Simulation summary

According to HSE06 on r2SCAN+rVV10 geometries, monoclinic (P21/c) ZrO2 with Y on 6.25% of the cation sites, Sc on 6.25% of the cation sites and compensating vacancies on 3.12% of the O sites (stress-free, one quasi-random Zr28Y2Sc2O62 cell) (remark: not checked against measurements; a more distorted form of the stress-free polar phase is lower) has a ΔE_HOMO relative to the polar Pca2_1 phase, aligned at the anions of -0.07 eV and a conduction-band offset relative to the polar Pca21 phase (anion-aligned) of 0.06 eV.
At the HSE06 on r2SCAN+rVV10 geometries level, Sr-doped, O-deficient tetragonal HfO2 (P42/nmc) with Sr on 6.25% of cation sites and compensating vacancies on 3.12% of O sites (stress-free, Hf30Sr2O62 SQS supercell, one configuration) (remark: not checked against measurements; the tetragonal cell is distorted, and is tetragonal only on average) shows a ΔE_HOMO relative to the polar Pca2_1 phase, aligned at the anions of -0.05 eV and a conduction-band offset relative to the polar Pca21 phase (anion-aligned) of 0.68 eV.